With r²SCAN, we obtain for NdRu2P2 (space group I4/mmm) a Nd-5d N(EF) per eV per Nd atom of 0.45, a Ru-4d N(EF) per eV per Ru atom of 0.38 and a P-3p N(EF) per eV per P atom of 0.21.
Calculations on Ta₃La₂Si₄ (space group P2₁/c) with r²SCAN yield a La-5d N(EF) per eV per La atom of 0.49, a La-4f N(EF) per eV per La atom of 0.074, a Ta-5d N(EF) per eV per Ta atom of 0.84 and a Si-3p N(EF) per eV per Si atom of 0.12.
Calculations on IrMo₅Ta₆ (space group Immm) with r²SCAN yield a Ta-5d N(EF) per eV per Ta atom of 0.28, a Mo-4d N(EF) per eV per Mo atom of 0.58 and an Ir-5d N(EF) per eV per Ir atom of 0.32.
With r²SCAN, we obtain for CuLaSbO (space group P4/nmm) a La-5d N(EF) per eV per La atom of 0.10, a La-4f N(EF) per eV per La atom of 0.038, a Cu-3d N(EF) per eV per Cu atom of 0.27, a Sb-5s N(EF) per eV per Sb atom of 0.024, a Sb-5p N(EF) per eV per Sb atom of 0.80 and an O-2p N(EF) per eV per O atom of 0.044.